Cu2ZnGeTe4 (I-42m) (+0.5% biaxial strain in the (001) plane) was studied in DFT-r2SCAN, where its computed band-gap energy equals 0.0 eV.